B1WC run on LiIrTe₂ [P3̄m1, #164], +2.25% shear deformation between [112̄0] and [11̄00] finished: strain energy = 1.920 meV per atom, shearing stress (τ) = 1.291 GPa
DFT-r2SCAN run on ordered Mg₀.₇₅Zn₀.₂₅O [P4/mmm, #123], -4.5% [100] uniaxial strain finished: strain energy = 20.15 meV per atom, tension-positive uniaxial stress = -15.71 GPa
DFT-PBEsol run on Mg2ZnCdPt2O8 [Imm2], -1% uniaxial strain along [010] finished: strain energy = 0.786 meV per atom, tension-positive uniaxial stress = -2.140 GPa
PET-MAD-S 1.6+D3(BJ) (machine-learned potential) run on Mg3Zn2O5 [I4/mmm], +5.4% shear strain between [001] and [100] finished: strain energy = 10.38 meV per atom, shearing stress (τ) = 6.600 GPa
PET-MAD-S 1.6 (machine-learned potential) run on ordered Ga₀.₆Al₀.₄As₀.₂Sb₀.₈ [R3m, #160], -1.6% [0001] uniaxial strain finished: strain energy = 2.238 meV per atom, tension-positive uniaxial stress = -1.573 GPa
r2SCAN+D3(BJ)+SOC run on ordered In₀.₅Ga₀.₅Sb [P4̄m2, #115], +3.6% shear deformation between [110] and [001] finished: strain energy = 4.127 meV per atom, shearing stress (τ) = 1.194 GPa
GFN1-xTB (tight binding) run on zinc-blende BeSe, +3% biaxial strain parallel to (001), zero out-of-plane strain finished: strain energy = 18.62 meV per atom, mean in-plane stress (negative in compression) = 5.487 GPa
PBEsol+U run on ordered Cd₀.₂₅Zn₀.₇₅Te [P4̄m2, #115], biaxial ε∥ = +1.6%, (001) plane finished: strain energy = 2.414 meV per atom, mean in-plane stress (negative in compression) = 0.877 GPa
r2SCAN+D3(BJ) run on SnS₂ [R3̄m, #166], biaxial ε∥ = +0.8%, (0001) plane finished: strain energy = 1.473 meV per atom, mean in-plane stress (negative in compression) = 1.262 GPa
DFT-PBEsol run on Ti₃Mo₂Si₂C₇ [R3m, #160], -2.25% biaxial strain parallel to (0001), zero out-of-plane strain finished: strain energy = 17.32 meV per atom, mean in-plane stress (negative in compression) = -10.56 GPa
GFN1-xTB (tight binding) run on In₂Ga₄PAs₅ [Pmm2, #25], -1.2% [001] uniaxial strain finished: strain energy = 0.515 meV per atom, tension-positive uniaxial stress = -0.587 GPa
DFT-PBEsol run on Sr₂ScNbO₆ [C2/m, #12], +2.4% shear deformation between [001] and [010] finished: strain energy = 0.900 meV per atom, shearing stress (τ) = 1.054 GPa
PBEsol+D3(BJ) run on CsZn₄P₃ [P4/mmm, #123], +1.2% [001] uniaxial strain finished: strain energy = 0.491 meV per atom, tension-positive uniaxial stress = 0.624 GPa
DFT-r2SCAN run on La₃AuS₆ [P1̄, #2], biaxial ε∥ = -3.6%, (001) plane finished: strain energy = 22.77 meV per atom, mean in-plane stress (negative in compression) = -3.972 GPa
r2SCAN+D3(BJ)-ATM run on K2Ba2BiSb [P-4m2], -2.25% biaxial strain in the (100) plane finished: strain energy = 5.300 meV per atom, mean in-plane stress (negative in compression) = -0.817 GPa
SCAN+rVV10 run on ZrPtSSe3 [P3m1], +0.75% biaxial strain in the (0001) plane finished: strain energy = 1.320 meV per atom, mean in-plane stress (negative in compression) = 1.271 GPa